Calculated properties

r²SCAN run on monoclinic hafnium dioxide [#14], Li replacing Hf (LiHf), M_tot = 2 μ_B at q = +1, M_tot = 1 μ_B at q = 0 (remark: the same atoms are lower as another defect; one charge would lose its carrier to a band; such energies were too low in their lab check) finished: vertical emission energy for radiative capture of an electron by the defect in charge state +1 = 3.60 eV